the reaction HI* → H* + I* on Ru(0001) precovered with 2.0 CH2CHCHCH2 per nm², 1.02 nm² cell | r2SCAN+rVV10//rev-vdW-DF2 (remark: the same calculation in rev-vdW-DF2 missed its lab check on clean surfaces' barriers; any barrier to entering the layer is left out) | transition-state energy relative to the gas-phase reactant -0.69 eV
hydrogen interstitial (H_i) in amorphous SnO$_2$, mean of the values at the individual sites | HSE06 (relaxed in HSE06) (remark: a learned potential made the glass; not checked against measurements) | lowest single-hop oxygen-to-oxygen proton migration barrier, charge +1 0.61 eV
amorphous HfO$_2$ surface at a coverage of 6.7 F atoms per nm², Al atom (bonded to 3 Cl, and to F of the surface) of intact adsorbed AlCl3, surface coverage 0.84 nm⁻² | r2SCAN ΔSCF on r2SCAN+rVV10 geometries (remark: its lab check passed, but had no case like this; one small patch, and a learned potential made the glass; the surface is metastable, as it has a lower form; its calibration, in a metal, may not carry over) | binding energy E$_b$ of the aluminum 2p3/2 level with respect to the vacuum level of the surface without adsorbates (calibrated to one measured line) 81.79 eV
ZnO, Ba on the Zn site, defect charge q = 0, n$_{def}$ = 1 × 10^20 cm^-3, orientation-averaged | HSE06 (partly with r2SCAN force constants) + T-matrix and Boltzmann transport (remark: the same calculation in r2SCAN missed its lab check; may not be converged in the phonon mesh) | k$_L$ (T = 200 K) 39.6 W/(m K) | k$_L$ (T = 400 K) 21.7 W/(m K) | k$_L$ (T = 600 K) 14.8 W/(m K)
ZnTe (F-43m), vacancy of Te, net spin 1 μB at charge +1 and 0 μB at charge 0 | DD-r2SCAN (remark: one charge is never the lowest (negative U); from an extrapolated curve; such values missed their lab check) | E(q = +1, R$_{eq}$ of q = 0) − E(q = +1, R$_{eq}$ of q = +1) 0.81 eV
α-Al$_2$O$_3$ (No. 167), N on the O site neighboring C on the O site, charge +2, C1 symmetry, atom: the defect's C, with 1 N, 1 O and 3 Al as neighbours | DFT-r2SCAN | largest wavenumber from the one-atom partial Hessian (rest of the lattice frozen) 898 cm⁻¹ | Einstein wavenumber along the intermediate principal axis (all other atoms fixed) 666 cm⁻¹ | Einstein-oscillator wavenumber ν̃_E for one atom vibrating along its axis of smallest force constant in an otherwise rigid lattice 574 cm⁻¹
gaseous WOF4, name: tetrafluorooxotungsten | binary-encounter-Bethe (BEB) theory on G0W0 levels//ωB97X-D3(BJ) (remark: not checked against measurements) | total ionization cross section at an incident electron energy of 200 eV 9.01 Å² | total ionization cross section at an incident electron energy of 500 eV 5.98 Å² | total ionization cross section at an incident electron energy of 1000 eV 3.81 Å²
hexagonal wurtzite CdS (P6₃mc) containing 2.8×10²⁰ Br per cm³ on S sites, 1.39% of them, neutral dopants in a periodic supercell, lattice constants fixed at the undoped r2SCAN+rVV10 values, without SOC | LAK on r2SCAN geometries (remark: the same calculation in HSE06 missed its lab check) | cc component of the optical mass tensor for undoped host bands rigidly filled to the same electron density 0.300 m_0 | optical mass tensor component normal to c for undoped host bands rigidly filled to the same electron density 0.325 m_0
amorphous In-Ga mixed oxide with a molar In-to-Ga ratio of 1:2, O atom (bonded to 1 In and 2 Ga; 3.87 Å from the defect) at interstitial H (charge +1; as a hydroxyl; nearest metals Ga at 2.5 Å, Ga at 2.6 Å, Ga at 2.8 Å, Ga at 2.9 Å and In at 3.1 Å) | HSE06 on r2SCAN geometries (remark: such values missed their lab check; a learned potential made the glass; includes a lasting rearrangement of the glass) | ¹⁷O quadrupole coupling C_Q (eQV_zz/h) 4.01 MHz
amorphous Ga-Zn oxide (Ga:Zn = 1:2), Zn atom (bonded to 5 O; 3.14 Å from the defect) at interstitial H (charge -1; as H on metal; nearest metals Zn at 1.6 Å, Zn at 1.7 Å, Zn at 2.3 Å, Zn at 2.5 Å and Ga at 2.9 Å) | DFT-r2SCAN (remark: not checked against measurements; a learned potential made the glass; usually not the lowest form at this charge; without the cell's charged background, about 0.2 eV higher per unit of positive charge; with the core hole its sign may differ) | ΔE$_B$(Zn 1s, initial state) with respect to the pristine-film Zn average -0.19 eV | Zn 1s binding energy shift without final-state effects, relative to the same atom in the absence of the defect 0.03 eV
HfSiO4 (I41/amd), La on Hf's site next to interstitial H, charge -1, spin 1/2, about C1 symmetry, nucleus: O with 1 Si at 1.64 Å and 2 Hf at 2.12 to 2.27 Å, 2.09 Å from the atom with the most spin | DD-PBE0 on HSE06 geometries (remark: this charge is never the stable one) | isotropic part of the ¹⁷O hyperfine tensor -28.7 MHz | anisotropic part b of the ¹⁷O hyperfine interaction (A∥ = a$_{iso}$ + 2b) -10.5 MHz | ¹⁷O quadrupole coupling constant -2.79 MHz | spin-up minus spin-down electron count in the atom's Voronoi cell 0.057 electrons
low quartz (SiO$_2$), Mg on the Si site neighboring Ge on the Si site, lowest-energy structure taken separately for each charge | DD-r2SCAN (remark: the supercell may bias an open shell's anisotropy; not checked against measurements) | sensitivity of the defect formation energy to biaxial tensile strain in the (001) plane, charge state -1, electron chemical potential at the VBM -95 meV/% | strain derivative of the defect formation energy for uniaxial stress along [100] (tensile strain positive), charge state -1, E$_F$ at the VBM, minimum over defect orientations -62 meV/% | maximum strain derivative of the defect formation energy over orientations, uniaxial tension along [100], charge state -1, Fermi level at the VBM -1 meV/%